formula	space group	case	functional	remark	result
rock salt rubidium iodide	-	neutral Rb vacancy (V(Rb)), 32-atom supercell, I-rich conditions	PBE+D3(BJ)	doubtful: it includes the strain energy of another functional's geometry	formation energy 0.78 eV
FeB-type HfSi	Pnma	(100) surface, 13.6 Å film	DFT (LDA)	-	surface energy 2.81 J/m²